At the r2SCAN level, rhenium at the Σ11 (332)[1-10] symmetric tilt boundary of body-centered cubic Mo (substitutional at a Mo site 1.9 Å from the GB plane, one solute per 0.93 nm²) (remark: this method missed its lab check) shows a solute binding energy relative to a substitutional site in bulk Mo, negative if bound of -0.26 eV.